First-principles data

compound & symmetry & method & density of states N(E) averaged over approximately EF ± 0.2 eV [states/eV per atom] \\
\hline
IrSi2 & C2/m & DFT-r2SCAN & 0.284 \\